Calculated properties

Calculations on a molybdenum atom occupying a tin lattice site in ζ′-SnAu5 (1/4 substitution) with LDA (remark: doubtful: it includes the strain energy of another functional's geometry) yield a substitutional energy of 1.79 eV. In experiments on Au (phase not stated), the band gap is 0 eV (a metal, no gap). Calculations on hcp Au with HSE03 yield a calculated E_gap of 0.00 eV. Calculations on the (11-20) facet of hexagonal BiGa4In (P6/mmm, hexagonal) (9.5 Å slab) with PBEsol+D3 (remark: doubtful: it includes the strain energy of another functional's geometry) yield a surface energy σ of 0.66 J/m2. With r2SCAN+rVV10, we obtain for W substituting for Se in beta-InSe (P63/mmc) (1 in 16) an a of 4.023 Å, a lattice constant c of 16.23 Å, a ⟨d⟩ from the doped site to its 3 NNs of 2.684 Å and a relative change in mean atomic volume of -4.277 %.